Computed values

r2SCAN meta-GGA run on a-InGaZnO4 (low density, 5.53 g/cc), O atom (bonded to 2 In and 1 Zn; 3.62 Å from the defect) at an O vacancy (charge 0; the missing O was bonded to 2 In and 2 Ga; nearest metals Ga at 1.8 Å, In at 1.9 Å, Ga at 2.4 Å, In at 2.6 Å and Ga at 3.4 Å) (remark: such values missed their lab check; a learned potential made the glass) finished: C_Q (e²qQ/h) of ¹⁷O = 5.37 MHz, electric-field-gradient (EFG) asymmetry η = 0.17
CCSD(T)//ωB97X-D3(BJ) run on gas-phase dissociative ionization e⁻ + SiCl3(StBu) → SiCl3 + StBu⁺ (rearranged) + 2 e⁻ (remark: not checked against measurements) finished: thermochemical reaction threshold ΔE(0 K) = 10.23 eV
HSE06 hybrid DFT run on hafnon (HfSiO4), Ni_Hf center, charge -2, spin 1, about C2v symmetry, nucleus: Hf with 8 O at 2.06 to 2.31 Å, 3.43 Å from the atom with the most spin, mean of 2 alike finished: net unpaired spin inside the atomic Voronoi polyhedron = 0.001 electrons, integrated d spin density inside the atomic PAW sphere = 0.001 electrons
ωB97M-V//r²SCAN+rVV10 run on Sc2O3 in its bulk form (Ia-3), etch reaction 1/2 Sc2O3(s) + 3 H(Me2amd)(g) → Sc(Me2amd)3(g) + 1.5 H2O(g) (Me2amd = N,N'-dimethylacetamidinate) (remark: only r2SCAN+rVV10 has a lab check's verdict) finished: overall energy of reaction per atom etched = 2.22 eV
HSE06 on r²SCAN geometries run on amorphous multicomponent oxide with In, Ga and Zn cations in a mole ratio of 1:4:1, Ga atom (bonded to 4 O; 3.91 Å from the defect) at an O vacancy holding two H (charge +2; as one H on metal and a hydroxyl; the missing O was bonded to 2 Ga and 1 Zn; nearest metals Ga at 1.9 Å, Ga at 2.2 Å, Zn at 2.6 Å, Ga at 3.0 Å and Ga at 3.6 Å) (remark: such values missed their lab check; a learned potential made the glass) finished: ⁷¹Ga quadrupole coupling constant (C_Q) = 17.2 MHz
DFT-LDA run on HfO2:Y (Pca2₁, 6.25% cation-site substitution, 1.56% of O sites vacant for charge balance), epitaxially strained to the (111) plane of the polar phase at +1% biaxial strain, in its own lowest-energy orientation, single Hf30Y2O63 SQS (remark: not checked against measurements) finished: calculated band gap Eg (counting any defect levels) = 3.4 eV
ωB97M-V/SMD//B3LYP-D4 run on first transition state for Hf–O bond cleavage in Hf(OH)F2-OHf(OH)3 (HfO2 cluster model) by H3PO4 in water, 3 further explicit waters, etchant at 1 mol/L, a path on which the metal first binds the new group; at this point: Hf-O forms finished: Hf–O(leaving group) Wiberg bond index = 0.59, IAO atomic charge at the Hf centre = 1.96 e, leaving O atom charge (IAO) = -0.80 e, Wiberg index of the developing Hf···O bond = 0.04
DD-PBE0 on HSE06 geometries run on diamond cubic Si, nearest-neighbor Zn_Si–Cr_i pair, charge +1, spin 3/2, about C3v symmetry, nucleus: Si with 4 Si at 2.36 to 2.40 Å and 1 Cr at 2.87 Å, 2.87 Å from the atom with the most spin, mean of 3 alike (remark: may be spin-contaminated) finished: net unpaired spin inside the atomic Voronoi polyhedron = 0.026 electrons
HSE06 hybrid DFT run on an O vacancy near the interface of SiO2 on the polar faces of Al0.25Ga0.75N, 1.4 Å into the amorphous SiO2 from interface 1, the metal face, (0001), of Al0.25Ga0.75N against SiO2, at a site bonded to 1 Ga + 2 Si (remark: one site in one model; includes a wider rearrangement of the stack; not converged with the cell's size; this method missed its lab check; includes rebonding) finished: mass-weighted distortion ΔQ (+2/0) = 16.0 amu^½ Å
DFT (PBEsol) run on zinc-blende ZnSe, F_i migration, path: the lowest for long-range travel, charge -1 (remark: not checked against measurements) finished: lowest principal value of the migration dipole tensor, P_saddle − ⟨P_ground⟩ with the ground state averaged over its orientations (positive when it dilates the lattice) = -3.8 eV, intermediate principal value of the saddle-point elastic dipole tensor relative to the orientation-averaged ground state (positive = expansive) = -2.3 eV, largest principal value of the saddle-point elastic dipole tensor relative to the orientationally averaged ground-state dipole tensor (positive for lattice expansion) = 4.0 eV
optB88-vdW//rev-vdW-DF2 run on elementary step COOH* → CO* + OH* over Al/Cu-terminated η2-CuAl(001) with lattice axes ordered b < c < a (remark: not checked against measurements) finished: reaction energy with each species adsorbed separately = -0.29 eV
r²SCAN+rVV10 run on polar orthorhombic (Pca21) HfO2 with Al on 6.25% of the cation sites and W on 3.12% of the cation sites, stress-free, one quasi-random Hf29Al2WO64 cell, uniform polarization reversal through the tetragonal structure (remark: the tetragonal structure is distorted) finished: mean anion displacement relative to the cations = 0.513 Å, effective charge of an anion over its travel = -1.94 e
rev-vdW-DF2 run on BH3 on F/Ir(211) at an F precoverage of 14.6 atoms/nm², 1.09 nm² of surface per periodic cell (remark: the layer rearranges into a higher form than its reference, and a lower one may exist; the layer has a lower arrangement that the search missed) finished: net Bader charge of the adsorbate = 0.41 e, Δφ on adsorption = -0.34 eV, wavenumber of the stiffest harmonic adsorbate mode = 2575 cm⁻¹
transition-state theory on HSE06-D3(BJ)//r²SCAN+rVV10 run on Ge(111), with one H on each top Ge atom, etch step Br2(g) → Br (on a further Ge and a further Ge) + Br (on a further H), with the surface's Ge-Ge and Ge-H parted, which frees HBr (the first reaction of Br2 near the Ge-Ge back bond of (*Ge)GeBr3; once the site has reacted with 2 HBr), 1.25 nm² cell (remark: r2SCAN+rVV10 missed its lab check on barriers; a lower path may exist; another bond may react more easily; the saddle may be that of another motion) finished: log10 of the reaction rate per free site (s⁻¹) from the gas at 1 Torr and 25 °C = -9.9, log10 of the reaction rate per free site (s⁻¹) from the gas at 1 Torr and 250 °C = -5.0, log10 of the reaction rate per free site (s⁻¹) from the gas at 1 Torr and 600 °C = -2.3, log10(k/s⁻¹) from the adsorbed state at 25 °C = -7.1, log10(k/s⁻¹) from the adsorbed state at 250 °C = 1.0, log10(k/s⁻¹) from the adsorbed state at 600 °C = 5.3
r2SCAN meta-GGA run on A-La2O3, nearest-neighbor Ge_La–v_La pair, q = -2 (remark: such values missed their lab check, which had only other elements) finished: initial-state La 3d core-level binding energy shift relative to the pristine crystal for an atom 3.2 Å from the defect center = -0.12 eV, initial-state La 3d core-level binding energy shift relative to the pristine crystal for an atom 3.3 Å from the defect center = -0.11 eV, initial-state La 3d core-level binding energy shift relative to the pristine crystal for an atom 5.9 Å from the defect center = -0.51 eV
r²SCAN+rVV10 run on InP(110) slab, initially bare, with I surface coverage of 8.2 atoms per square nanometre, simulation cell with a 1.47 nm² cross-section parallel to the surface (remark: a rebuilt layer, which a real surface needn't reach; this method missed its lab check on level shifts) finished: vacuum level offset between the modified and unmodified surfaces (modified minus unmodified), referenced to the bulk-like region of the slab = 1.55 eV